{"compound": "the third transition state in the aqueous cleavage of the Si-N bond of Si(OH)3-NHCH3 (a cluster model of SiCN) by water", "system": "3 further explicit waters, in pure water, associative path; at this point: Si-N breaks", "method": "ωB97M-V/SMD//B3LYP-D4", "Wiberg bond order (WBO) of the silicon–nitrogen bond to the leaving group": 0.15, "net atomic charge of the silicon centre from intrinsic atomic orbitals [e]": 1.91, "intrinsic atomic orbital (IAO) charge of the departing nitrogen [e]": -0.66}
{"compound": "second transition state in the aqueous cleavage of the Si-N bond of SiCl(OH)2-NHSiH3 (a cluster model of nitride with leftover Cl) by water (helped by H3PO4)", "system": "3 further explicit waters, etchant at 1 mol/L, associative path; at this point: 2 H transfers", "method": "ωB97M-V/SMD//B3LYP-D4", "Wiberg bond order (WBO) of the silicon–nitrogen bond to the leaving group": 0.64, "net atomic charge of the silicon centre from intrinsic atomic orbitals [e]": 1.73, "intrinsic atomic orbital (IAO) charge of the departing nitrogen [e]": -1.08}
{"compound": "first transition state in the aqueous cleavage of the Si-N bond of Si(OH)2-NH in the ring Si(OH)2NH(SiH2NH)2 (a cluster model of silicon nitride) by acid hydrolysis with H3O⁺", "system": "3 further explicit waters, etchant at 1 mol/L, associative path; at this point: Si-O forms", "method": "ωB97M-V/SMD//B3LYP-D4", "Wiberg bond order (WBO) of the silicon–nitrogen bond to the leaving group": 0.51, "net atomic charge of the silicon centre from intrinsic atomic orbitals [e]": 1.84, "intrinsic atomic orbital (IAO) charge of the departing nitrogen [e]": -0.95, "WBI of the forming Si–O bond": 0.17}
{"compound": "first intermediate (INT1) in the aqueous reaction of HF with Si(NH₂)₂(OH)-NH₂ (silicon nitride cluster model, Si-N scission)", "system": "3 further explicit waters, etchant at 1 mol/L, associative path; at this point: adduct", "method": "ωB97M-V/SMD//B3LYP-D4", "Wiberg bond order (WBO) of the silicon–nitrogen bond to the leaving group": 0.74, "net atomic charge of the silicon centre from intrinsic atomic orbitals [e]": 1.82, "intrinsic atomic orbital (IAO) charge of the departing nitrogen [e]": -1.01, "Si-F Wiberg bond order (new bond)": 0.49}
{"compound": "the first transition state in the aqueous cleavage of the Si-N bond of SiH-NH at a corner of the cage Si4(NH)6, whose other corners bear H (a cluster model of silicon nitride) by HF2⁻", "system": "3 further explicit waters, etchant at 1 mol/L, associative path; at this point: Si-F forms", "method": "ωB97M-V/SMD//B3LYP-D4", "Wiberg bond order (WBO) of the silicon–nitrogen bond to the leaving group": 0.59, "net atomic charge of the silicon centre from intrinsic atomic orbitals [e]": 1.47, "intrinsic atomic orbital (IAO) charge of the departing nitrogen [e]": -0.98, "WBI of the forming Si–F bond": 0.14}
{"compound": "first intermediate (INT1) in the aqueous reaction of HF with Si(NHSiH₃)F₂-NHSiH₃ (silicon nitride cluster model, Si-N scission)", "system": "3 further explicit waters, etchant at 1 mol/L, associative path; at this point: adduct", "method": "ωB97M-V/SMD//B3LYP-D4", "Wiberg bond order (WBO) of the silicon–nitrogen bond to the leaving group": 0.68, "net atomic charge of the silicon centre from intrinsic atomic orbitals [e]": 1.91, "intrinsic atomic orbital (IAO) charge of the departing nitrogen [e]": -1.16}
{"compound": "INT2 for aqueous H₃PO₄-assisted Si–N hydrolysis of the Si3N4 model cluster Si(NH₂)₃-NHSi(OH)₃", "system": "3 further explicit waters, etchant at 1 mol/L, associative path; at this point: adduct", "method": "ωB97M-V/SMD//B3LYP-D4", "Wiberg bond order (WBO) of the silicon–nitrogen bond to the leaving group": 0.79, "net atomic charge of the silicon centre from intrinsic atomic orbitals [e]": 1.74, "intrinsic atomic orbital (IAO) charge of the departing nitrogen [e]": -1.19, "Si-O Wiberg bond order (new bond)": 0.54}
{"compound": "second TS of Si-N bond scission by the OH⁻ ion in aqueous solution (Si(NH₂)(OH)₂-NH₂ cluster model of silicon nitride)", "system": "3 further explicit waters, etchant at 1 mol/L, associative path; at this point: H transfer", "method": "ωB97M-V/SMD//B3LYP-D4", "Wiberg bond order (WBO) of the silicon–nitrogen bond to the leaving group": 0.72, "net atomic charge of the silicon centre from intrinsic atomic orbitals [e]": 1.79, "intrinsic atomic orbital (IAO) charge of the departing nitrogen [e]": -1.02}